Within RPBE//rev-vdW-DF2, adsorbed C2 on Mo(110) with preadsorbed O at 14.3 atoms/nm² (A = 1.12 nm²) (remark: the same calculation in rev-vdW-DF2 missed its lab check on clean surfaces; the surface itself rearranges; the layer rearranges into a higher form than its reference, and a lower one may exist; an adsorbed atom has sunk below the surface; the search may have missed a lower arrangement of the layer) is found to have a formation energy with CH₄(g) and H₂(g) as reference states of 5.44 eV and a shift in adsorption energy vs. the clean surface (positive if weaker) of 3.23 eV.
adsorbed RuO on Ru(0001) with preadsorbed Zn at 13.8 atoms/nm² (A = 1.02 nm²) was studied in optB88-vdW//rev-vdW-DF2 (remark: the same calculation in rev-vdW-DF2 missed its lab check on clean surfaces), where its formation energy referenced to solid Ru and gas-phase H₂O and H₂ equals -0.10 eV and its shift in adsorption energy vs. the clean surface (positive if weaker) equals -1.18 eV.
RhO(cod) adsorbed on Rh(211) (cod: 1,5-cyclooctadiene) was studied in optB88-vdW//rev-vdW-DF2 (remark: the same calculation in rev-vdW-DF2 missed its lab check), where its ΔEf [Rh(s), CH₄(g), H₂O(g), H₂(g) reference] equals 6.04 eV.
Within RPBE//rev-vdW-DF2, CCHCHCCHCO adsorbed on Ir(111) (remark: the same calculation in rev-vdW-DF2 missed its lab check) is found to have an E_form (ref. CH₄(g), H₂O(g), H₂(g)) of 8.42 eV.
cyclo[CH₂CH₂CH₂CH₂CH] on Si-terminated tetragonal MoSi₂(112) was studied in optB88-vdW//rev-vdW-DF2 (remark: the same calculation in rev-vdW-DF2 missed its lab check), where its formation energy with CH₄(g) and H₂(g) as reference states equals 2.69 eV.
a-InGaZnO₄:O_i (at a site where it rests at charge 0 as a peroxide ion, with O bonded to Zn at 1.95 Å, Zn at 2.06 Å, and O bonded to Ga at 1.90 Å, In at 2.32 Å, Fermi level at the conduction band minimum, against ½O2) was studied in r2SCAN (remark: a learned potential made the glass; not checked against measurements, and a related check on crystals missed; one site in one model), where its energy of formation for charge state 0 equals 0.54 eV and its energy of formation for charge state -2 equals -0.70 eV.
Within r2SCAN+rVV10//rev-vdW-DF2, CNH on a NiSi(010) surface terminated by both Ni and Si atoms (indexed with b < a < c) (remark: the same calculation in rev-vdW-DF2 missed its lab check) is found to have an E_form (ref. CH₄(g), NH₃(g), H₂(g)) of 1.85 eV.
Ni(CO)₃ on the Si-terminated (111) surface of NiSi₂ was studied in RPBE//rev-vdW-DF2 (remark: the same calculation in rev-vdW-DF2 missed its lab check), where its ΔEf [Ni(s), CH₄(g), H₂O(g), H₂(g) reference] equals 5.95 eV.
Within HISS, oxygen vacancy in amorphous In–Zn–O (In:Zn = 1:1) (average over sites, Fermi energy at the conduction band bottom, with respect to ½O₂) (remark: a learned potential made the glass; not checked against measurements) is found to have an energy of formation for charge state +2 of 3.60 eV.
Within r2SCAN, a-In-Zn-O (In:Zn = 1:2) containing an O_i defect (at a site where it rests at charge 0 as a peroxide ion, with O bonded to Zn at 1.94 Å, In at 2.29 Å, In at 2.55 Å, and O bonded to Zn at 1.99 Å, In at 2.18 Å, Fermi level at the conduction band minimum, against ½O2) (remark: a learned potential made the glass; not checked against measurements, and a related check on crystals missed; one site in one model) is found to have an energy of formation for charge state 0 of 0.73 eV and an energy of formation for charge state -2 of -1.18 eV.
Ru(PF₃)₂ on the Al-terminated (100) surface of RuAl was studied in optB88-vdW//rev-vdW-DF2 (remark: the same calculation in rev-vdW-DF2 missed its lab check), where its ΔEf [Ru(s), HF(g), PH₃(g), H₂(g) reference] equals -5.87 eV.